Computed values

| Compound | Space group | System | Functional | Remark | Result |
|---|---|---|---|---|---|
| (100)-oriented BaAu surface | Pnma | film thickness 16.5 Å | optB88-vdW | doubtful: it includes the strain energy of another functional's geometry | surface energy γ 0.7 J m-2 |
| KMgAuSe2 | P2/c | Vac(Mg)^×, simulation box of 30 atoms | r2SCAN | - | mean outward relaxation of the nearest neighbours around the defect -0.061 Å; maximum host-atom displacement 0.924 Å |
| Ti4AlSiC2 | P-6m2 | - | r2SCAN | - | formation energy per atom -0.9 eV/atom |
| BeHg3Te2S2 | Amm2 | - | HSE06 | doubtful: it includes the strain energy of another functional's geometry | energy of mixing ΔE_mix (reference states: BeHg3Te4 and BeHg3S4, both in space group Amm2) 58.94 meV/atom |
| V3CoNi2 | P4/mmm | - | r2SCAN+rVV10 | - | density of states within about 0.2 eV of the Fermi energy 0.870 states/eV per atom |
| (110)-oriented Sc4FeZn3 surface | P4/mmm | film thickness 11.3 Å | HSE06 | - | density of states within about 0.2 eV of the Fermi energy 0.519 states/eV per atom; spin polarization near EF -3.24 %; maximum atom-resolved spin moment 2.711 μB |
| MgSc2Zn | P4mm | (110) surface, 6.6 Å film | AM05 | doubtful: it includes the strain energy of another functional's geometry | surface energy γ 1.3 J m-2 |
| (100)-oriented Mg2Au2Ag surface | P4/mbm | film thickness 11.2 Å | r2SCAN+SOC | doubtful: it includes the strain energy of another functional's geometry | surface energy γ 1.2 J m-2 |
| Mg3Zn4O7 | Imm2 | In(Mg) (site 2 of 2), sublattice concentration 1/6 | SevenNet-l3i5 (machine-learned potential) | - | substitution energy E_sub 3.1 eV |
| Na2CoSnO4 | P2/m | Sb(Sn), sublattice concentration 1/4 | PBEsol+DMFT | - | long-time d-shell moment in the paramagnet (maximum over sites) 2.896 μB; largest instantaneous d-shell moment m_inst 2.916 μB |
| Au6Cu3Ga2 | P-1 | neutral Au-on-Ga antisite, 33-atom cell, from the pure elements | PBEsol | - | E_f 0.5 eV |
| BiRu3O6 | R3 | neutral H interstitial, 30-atom cell | PBEsol | - | density of states within about 0.4 eV of the Fermi energy 0.581 states/eV per atom |
| (010)-oriented Sr4SbBr5 surface | C2/m | film thickness 6.9 Å | PBEsol | - | valence band maximum below the vacuum level 3.3 eV |
| ZrTaSnSe6 | Cm | sheet, 1-layer-thick film | r2SCAN+D3(BJ) | - | mean distance to the closest neighbouring atom 2.630 Å; vertical height h between the lowest and highest atoms 3.217 Å; a 3.693 Å; b-axis lattice constant 19.79 Å |
| MgHf3N4 | Pm-3m | neutral N vacancy (next to 4 Hf and 2 Mg), 32-atom cell | SCAN | - | density of states within about 0.4 eV of the Fermi energy 0.180 states/eV per atom |
| Ca8PdAu5Zn2 | Fmm2 | - | MACE-MPA-0 (machine-learned potential) | - | formation energy per atom -0.7 eV/atom |
| (100)-oriented Pt8Al surface | I4/mmm | film thickness 8.3 Å | r2SCAN | - | workfunction 5.2 eV |
| (100)-oriented Ag2Sn surface | I4/mmm | film thickness 7.3 Å | r2SCAN | - | surface energy γ 0.7 J m-2 |
| (110)-oriented ζ-Fe2N-type CV2 surface | - | film thickness 10.6 Å | HSE06 | - | density of states within about 0.2 eV of the Fermi energy 0.361 states/eV per atom |
| TaW3S3Se5 | P1 | vanadium dopant on a tungsten site (next to 1 S and 5 Se), sublattice concentration 1/6 | LDA | doubtful: it includes the strain energy of another functional's geometry | substitution energy E_sub -0.4 eV |
| Sc4Rh2Ga | R-3m | Al(Ga), sublattice concentration 1/4 | r2SCAN | - | substitution energy E_sub 0.4 eV |
| (001)-oriented rubidium perrhenate surface | I41/a | film thickness 9.7 Å | GW (G0W0 from r2SCAN) | - | calculated Eg 8.5 eV |
| K2TiBr4I2 | C2/m | - | PBEsol | - | calculated Eg 1.2 eV |
| (001)-oriented Fe8Sn surface | I4/mmm | film thickness 7.1 Å | r2SCAN | - | workfunction 4.7 eV |